An In atom (bonded to 5 O at 2.08 to 2.27 Å) in amorphous In-Ga-Zn oxide (In:Ga:Zn = 10:1:1) (defect-free, quenched sample 2) was studied in r²SCAN (remark: such values missed their lab check, which had only other elements; a learned potential made the glass), where its quadrupole coupling C_Q of ¹¹⁵In equals 113 MHz and its field-gradient asymmetry η equals 0.33.
An In atom (bonded to 5 O at 2.06 to 2.22 Å) in amorphous phase of InGaZnO4 (270 K/ps quench) (defect-free quenched configuration #8) was studied in r2SCAN with semicore states (remark: such values missed their lab check, which had only other elements; a learned potential made the glass), where its quadrupole coupling C_Q of ¹¹⁵In equals -242 MHz.
Within LAK on r2SCAN geometries, an In atom (bonded to 6 O; 3.17 Å from the defect) at interstitial H (charge -1; as H on metal; nearest metals Ga at 1.6 Å, Ga at 2.1 Å, Ga at 3.1 Å, In at 3.2 Å and In at 3.2 Å) in amorphous multicomponent oxide with In, Ga and Zn cations in a mole ratio of 3:1:1 (remark: such values missed their lab check, which had only other elements; a learned potential made the glass; usually not the lowest form at this charge; the sign means little, as η is near 1) is found to have a quadrupole coupling C_Q of ¹¹⁵In of -188 MHz.
Within LAK on r2SCAN geometries, an In atom (bonded to 6 O; 2.78 Å from the defect) at an O vacancy holding one H (charge +1; as H on metal; the missing O was bonded to 3 In and 1 Ga; nearest metals Ga at 1.8 Å, In at 2.3 Å, In at 2.4 Å, In at 2.8 Å and In at 3.7 Å) in indium gallium oxide (amorphous, 3 In per 1 Ga) (remark: such values missed their lab check, which had only other elements; a learned potential made the glass) is found to have a quadrupole coupling C_Q of ¹¹⁵In of -347 MHz.
Within LAK on r2SCAN geometries, an In atom (bonded to 4 O at 1.99 to 2.17 Å) in amorphous multicomponent oxide with In, Ga and Zn cations in a mole ratio of 2:1:1 (defect-free quenched configuration #5) (remark: such values missed their lab check, which had only other elements; a learned potential made the glass) is found to have a quadrupole coupling C_Q of ¹¹⁵In of -274 MHz.
Within HSE06 on r2SCAN geometries, an In atom (bonded to 6 O; 3.65 Å from the defect) at interstitial H (charge -1; as a hydroxyl; nearest metals Zn at 2.4 Å, In at 2.6 Å, Zn at 2.6 Å, In at 2.7 Å and Zn at 2.9 Å) in amorphous multicomponent oxide with In, Ga and Zn cations in a mole ratio of 5:1:3 (remark: such values missed their lab check, which had only other elements; a learned potential made the glass; it may ionize in a larger cell; metals trap two of the electrons, and in HSE06 such forms are almost never as stable as charge +1; includes a lasting rearrangement of the glass) is found to have a quadrupole coupling C_Q of ¹¹⁵In of -189 MHz.
An In atom (bonded to 6 O; 3.58 Å from the defect) at interstitial H (charge -1; as H on metal; nearest metals In at 1.9 Å, In at 2.0 Å, Ga at 2.8 Å, In at 3.0 Å and In at 3.1 Å) in amorphous multicomponent oxide with In, Ga and Zn cations in a mole ratio of 4:1:1 was studied in LAK on r2SCAN geometries (remark: such values missed their lab check, which had only other elements; a learned potential made the glass; usually not the lowest form at this charge), where its quadrupole coupling C_Q of ¹¹⁵In equals 77 MHz.
An In atom (bonded to 6 O; 2.64 Å from the defect) at interstitial H (charge -1; as a hydroxyl; nearest metals Zn at 2.3 Å, Zn at 2.5 Å, In at 2.6 Å, In at 2.6 Å and In at 2.9 Å) in amorphous multicomponent oxide with In, Ga and Zn cations in a mole ratio of 3:1:2 was studied in LAK on r2SCAN geometries (remark: such values missed their lab check, which had only other elements; a learned potential made the glass; it may ionize in a larger cell; metals trap two of the electrons, and in HSE06 such forms are almost never as stable as charge +1), where its quadrupole coupling C_Q of ¹¹⁵In equals 132 MHz.